Calculated properties

Pt4SeS7, sheet
functional: PBE
remark: doubtful
EA: 4.71 eV

lead(II) bromide (PbBr2) (No. 136), (100) surface plane, 17.6 Å film
functional: PBEsol
EA: 4.07 eV

ordered MgSn0.5Si0.5N2(100) surface (No. 82), 11.8 Å film
functional: PBE+D3
EA: 4.77 eV

4H-tin disulfide, two-dimensional crystal, 1 layer
functional: PBE+D3(BJ)
EA: 5.20 eV
expt.: SnS2 (P-3m1): electron affinity 4.16 eV (single crystal, 300 K, slight surface contamination, possible band bending, XPS and IPES)

indium nitride (InN), (110) slab, about 11 Å thick
functional: PBE
EA: 4.78 eV

Ga2PSb (P3m1), (11-20) surface, 6.2 Å film
functional: PW91
EA: 4.65 eV

sodium bismuth sulfide (NaBiS2) (No. 166), (11-20) surface plane, 8.1 Å film
functional: HSE06@PBE
EA: 2.69 eV

scheelite-type PWO(001) surface (No. 88), 9.2 Å film
functional: HSE06@PBE
EA: 3.46 eV

hafnium nitride chloride (HfNCl), two-dimensional crystal
functional: PBE
EA: 4.36 eV

2H-gallium arsenide(11-20) surface, 10.2 Å film
functional: PBE0@PBE
EA: 3.27 eV
expt.: GaAs (F-43m): electron affinity 4.07 eV (300 K)

ordered In0.5Al0.5N(010) surface (No. 8), 8.3 Å film
functional: BLYP+D3
EA: 3.79 eV

Mg2AsI(11-20) surface (No. 160), 11.0 Å film
functional: PBEsol
EA: 3.75 eV